With PW91, we obtain for In3GaAsSb3 in Pmm2 (under +3.6% shear between [100] and [010]) a calculated band gap of 0.00 eV. With LDA (VWN), we obtain for PbSnSSe in R3m (-1% biaxial strain in the (0001) plane) a calculated band gap of 0.00 eV.